DFT results

1. Cr5MgTeSe7 in R3m: SevenNet-0 (machine-learned potential) shear modulus (VRH average) 18.67 GPa, VRH-averaged elastic modulus E 51.07 GPa, maximum phonon frequency at Γ (simulation cell) 283.2 cm^-1, mixing enthalpy with respect to F-43m MgCr5Te8 and F-43m MgCr5Se8 15.65 meV/atom, Poisson's ratio (Voigt–Reuss–Hill average) 0.368, polycrystalline longitudinal sound velocity 4.197 km s⁻¹
2. K2NaRhH6 in P-3m1, neutral H vacancy, 30-atom cell: GW (G0W0@r²SCAN) calculated energy separation between the highest filled and lowest empty states 2.603 eV
3. Ti2MoPd in P4/mmm, W substituting for Mo, 1 in 8: HSE06 substitutional energy 0.37 eV
4. CoHfSi in I4/mmm: PBEsol elastic tensor component C33 358.7 GPa, elastic tensor component C44 108.7 GPa, Poisson's ratio (Voigt–Reuss–Hill average) 0.247, polycrystalline longitudinal sound velocity 5.731 km s⁻¹, vt (polycrystal) 3.322 km s⁻¹, elastic Debye temperature θD 452.1 K